First-principles data

formula, case, functional, remark, nuclear quadrupole coupling constant C_Q of ⁷¹Ga [MHz], electric-field-gradient (EFG) asymmetry η
amorphous InGaZnO4 of low density (4.75 g/cm³), "Ga atom (bonded to 4 O; 3.95 Å from the defect) at an O vacancy holding one H (charge -1; as H on metal; the missing O was bonded to 3 In; nearest metals In at 2.0 Å, In at 2.2 Å, In at 2.3 Å, Ga at 3.2 Å and Zn at 3.6 Å)", r²SCAN, "such values missed their lab check; a learned potential made the glass; it may ionize in a larger cell; metals trap two of the electrons, and in HSE06 such forms are almost never as stable as charge +1", -8.0, 0.74